Formula  Symmetry  Case  Method  Remark  Result
w-AlN  -  O dopant on a N site, charge -1  DFT (r2SCAN)  such values missed their lab check  initial-state N 1s core-level binding energy shift relative to the pristine crystal, averaged over 2 atoms at 2.6 Å from the defect center (lower value of 2 inequivalent site types at that distance) -0.73 eV; initial-state chemical shift of the nitrogen 1s binding energy, referenced to the perfect lattice, for the atom with the higher value of 2 distinct kinds lying 2.6 Å from the centre of the defect -0.63 eV; N 1s XPS binding energy shift from the pristine host (initial-state approximation, one atom 2.7 Å away from the defect center) -0.63 eV; initial-state N 1s core-level binding energy shift relative to the pristine crystal, averaged over 2 atoms at 3.2 Å from the defect center (lower value of 2 inequivalent site types at that distance) -0.33 eV; initial-state chemical shift of the nitrogen 1s binding energy, referenced to the perfect lattice, for the atom with the higher value of 2 distinct kinds lying 3.2 Å from the centre of the defect -0.20 eV; N 1s XPS binding energy shift from the pristine host (initial-state approximation, one atom 3.4 Å away from the defect center) -0.52 eV
beta-Si3N4  P63/m  As on Si's site, charge -3  DFT (r2SCAN)  such values missed their lab check  initial-state N 1s ΔBE referenced to the defect-free host (1 atom, distance to defect center 1.6 Å, algebraic minimum over 2 nonequivalent sites at that distance) -1.98 eV; initial-state chemical shift of the nitrogen 1s binding energy, referenced to the perfect lattice, for the atom with the higher value of 2 distinct kinds lying 1.6 Å from the centre of the defect -1.80 eV; N 1s XPS binding energy shift from the pristine host (initial-state approximation, one atom 2.3 Å away from the defect center) -3.78 eV; N 1s XPS binding energy shift from the pristine host (initial-state approximation, one atom 2.8 Å away from the defect center) -3.84 eV; N 1s XPS binding energy shift from the pristine host (initial-state approximation, one atom 3.0 Å away from the defect center) -1.41 eV; N 1s XPS binding energy shift from the pristine host (initial-state approximation, one atom 3.1 Å away from the defect center) -1.50 eV
wurtzite GaN  P63mc  P dopant on a N site, charge 0  DFT (r2SCAN)  such values missed their lab check  initial-state N 1s core-level binding-energy shift relative to the perfect crystal, averaged over 10 atoms 3.3 Å from the defect center -0.02 eV